Simulation summary

We ran r²SCAN on monoclinic ZrCrAgS4 (No. 8) and found that its magnetization M is 0.00 Bohr magnetons per atom.
We ran r²SCAN on tetragonal Ga10Ru3Yb2 (No. 127) and found that its magnetization M is 0.00 Bohr magnetons per atom.
When monoclinic GdRb3O3 (No. 12) is calculated with r2SCAN+rVV10, the magnetization M is 0.00 Bohr magnetons per atom.
When monoclinic PuCa3Li2O6 (No. 12) is calculated with r²SCAN, the magnetization M is 0.00 Bohr magnetons per atom.
We ran r²SCAN on monoclinic V2ZrSe4 (No. 8) and found that its magnetization M is 0.00 Bohr magnetons per atom.
We ran r²SCAN on orthorhombic FeBaN3 (No. 26) and found that its magnetization M is 0.00 Bohr magnetons per atom.
We ran r²SCAN on tetragonal Ga4ZnMn5 (No. 123) and found that its magnetization M is 0.34 Bohr magnetons per atom.
We ran r2SCAN+rVV10 on monoclinic MnCo2Te6 (No. 12) and found that its magnetization M is 0.31 Bohr magnetons per atom.
When tetragonal Au2Pd5Cr (No. 139) is calculated with r²SCAN, the magnetization M is 0.51 Bohr magnetons per atom.
We ran r²SCAN on cubic IrCa3Ba (No. 221) and found that its magnetization M is 0.00 Bohr magnetons per atom.
When tetragonal Pt6CoFe (No. 123) is calculated with r²SCAN, the magnetization M is 0.00 Bohr magnetons per atom.
When monoclinic CrCa5N5 (No. 12) is calculated with r²SCAN, the magnetization M is 0.00 Bohr magnetons per atom.
We ran r²SCAN on RbO3 (P21) and found that its magnetization M is 0.00 Bohr magnetons per atom.
When cubic Co3NiSe4 (No. 215) is calculated with r²SCAN, the magnetization M is 0.00 Bohr magnetons per atom.
When MoCo2Ni (I4/mmm) is calculated with r²SCAN, the magnetization M is 0.00 Bohr magnetons per atom.
When monoclinic ULiRbSe3 (No. 11) is calculated with r2SCAN+rVV10, the magnetization M is 0.33 Bohr magnetons per atom.
We ran r2SCAN+rVV10 on Ba4AgSe3 (Pmmm) and found that its magnetization M is 0.04 Bohr magnetons per atom.
We ran r²SCAN on Hf2Fe3Ir (R-3m) and found that its magnetization M is 1.14 Bohr magnetons per atom.
We ran r²SCAN on hexagonal MnZr6Ge2 (No. 189) and found that its magnetization M is 0.25 Bohr magnetons per atom.
When monoclinic FeCa2SbO6 (No. 14) is calculated with r2SCAN+U, the magnetization M is 0.00 Bohr magnetons per atom.
When Cs3CuCl5 (I422) is calculated with r2SCAN+U+rVV10, the magnetization M is 0.11 Bohr magnetons per atom.
When Ba3SbO6 (P21/c) is calculated with r²SCAN, the magnetization M is 0.10 Bohr magnetons per atom.
We ran r²SCAN on trigonal TcNpCaO6 (No. 163) and found that its magnetization M is 0.44 Bohr magnetons per atom.
We ran r2SCAN+U on tetragonal PdCuTl2F6 (No. 139) and found that its magnetization M is 0.00 Bohr magnetons per atom.
We ran r²SCAN on orthorhombic InPtPd14 (No. 38) and found that its magnetization M is 0.26 Bohr magnetons per atom.
We ran r²SCAN on Ti2CoPd9 (P4/mmm) and found that its magnetization M is 0.00 Bohr magnetons per atom.
When orthorhombic ZnFe2Sc8 (No. 44) is calculated with r²SCAN, the magnetization M is 0.00 Bohr magnetons per atom.
We ran r2SCAN+U on monoclinic NiNa2Cl2F2 (No. 12) and found that its magnetization M is 0.29 Bohr magnetons per atom.
When Sr2CrO4 (P21/m) is calculated with r2SCAN+U, the magnetization M is 0.00 Bohr magnetons per atom.
We ran r2SCAN+rVV10 on orthorhombic Pu2CuTlSe4 (No. 63) and found that its magnetization M is 0.00 Bohr magnetons per atom.
When cubic CeNaRb2Cl6 (No. 225) is calculated with r2SCAN+U, the magnetization M is 0.10 Bohr magnetons per atom.
We ran r²SCAN on Zr2TiInN (P4/mmm) and found that its magnetization M is 0.00 Bohr magnetons per atom.